Au substituting for Si at the Σ5 (310)[001] symmetric tilt grain boundary in diamond-cubic Si, most stable site, charge 0, one solute atom per 0.94 nm²; r2SCAN; minimum Au-Si distance from the solute: 2.40 Å; net Bader charge of the Au solute: -1.21 e; Hirshfeld-projected local moment on the Au impurity atom: 0.17 μ_B; V_Voronoi of the Au solute: 22.0 Å³